Sc2Cr2CSi2 in C2/m, +3% uniaxial strain along [001] / r2SCAN / lattice constant a: 10.41 Å / lattice constant b: 3.439 Å / lattice constant c: 6.903 Å / density: 4.323 g/cm³ / mean distance to the nearest neighbour: 2.157 Å / shortest distance from Cr to its first shell of neighbours: 1.880 Å